crystal & space group & system & method & remark & result \\
\hline
hexagonal Mn$_3$Fe$_2$Si$_3$ & P6$_3$/mcm & substitutional nickel impurity at the manganese site ($\mathrm{Ni_{Mn}}$), sublattice concentration 1/12 & PBEsol+DMFT & - & largest lasting moment of a d shell in the paramagnet 1.447 μB; largest instantaneous moment of a d shell 2.383 μB \\
ZnTiN2 & I-42d & - & DFT-r2SCAN & - & lattice constant a 4.576 Å; lattice constant c 9.132 Å \\
NbW3CN3 & Cm & Bi substituting for W (next to 1 C and 5 N), 1 in 9 & DFT-r2SCAN & - & lattice constant a 5.795 Å; lattice constant b 5.876 Å; lattice constant c 5.870 Å; mean distance from the doped site to its 6 nearest neighbours 2.432 Å; change in volume per atom 4.710 % \\
monoclinic SrRhBi (100) surface & P2$_1$/m & d$_{slab}$ = 10.9 Å & r2SCAN+SOC & - & work function 2.9 eV \\
monoclinic V$_2$MoSe$_6$ & C2/m & ultrathin sheet, 1 layer thick & r2SCAN+D3(BJ) & - & cleavage energy 0.5 J/m2 \\
Pu2SOF2 & P-4m2 & - & PBEsol+U & - & net magnetic moment 1.7 μB/atom \\
rhombohedral CaScAu$_4$Al$_2$ & R-3m & neutral gold monovacancy ($\mathrm{V_{Au}}$) (10-fold site), cell size N$_{atoms}$ = 32 & MN15-L & - & density of states within about 0.4 eV of the Fermi level 0.400 states/eV per atom \\
hexagonal Ti$_6$FeIn$_2$ & P-62m & - & r2SCAN-L & - & density of states within about 0.4 eV of the Fermi level 1.199 states/eV per atom \\
triclinic As$_5$Te$_7$I & P1 & substitutional selenium impurity at the arsenic site ($\mathrm{Se_{As}}$) (site 1 of 5), sublattice concentration 1/10 & HSE06+D3(BJ) & - & substitution energy 0.7 eV \\
trigonal SrInSnH & P3m1 & - & PET-OMAD-S+D3(BJ) (machine-learned potential) & - & volume 22 Å³/atom \\
HgZnSeTe & Pmn21 & - & N12-SX & - & computed band gap 0.4 eV \\
trigonal Ca$_2$Bi$_2$Se$_5$ & P-3m1 & substitutional magnesium impurity at the bismuth site ($\mathrm{Mg_{Bi}}$), sublattice concentration 1/8 & DFT (LDA) & doubtful: it includes the strain energy of another functional's geometry & substitution energy -0.9 eV \\